First-principles data

compound; case; method; remark; core-level F 1s binding-energy shift (relative to F bonded to H in gaseous HF, after adding the adsorbate-free surface's work function) [eV]; initial-state part of the F 1s shift (relative to F bonded to H in gaseous HF, after adding the adsorbate-free surface's work function) [eV]; final-state (screening) part of the F 1s shift (relative to F bonded to H in gaseous HF, after adding the adsorbate-free surface's work function) [eV]
(2×2)-O_fcc/Ir(111) at θ_O = 0.25; "F atom (bonded to Ir of the surface; accepting an H bond from O) of reacted HF (split into F (on Ir) and H (on O)), coverage 0.98 per nm²"; r2SCAN ΔSCF on r2SCAN+rVV10 geometries; "not checked against measurements; other products may be lower"; -6.18; -0.61; -5.57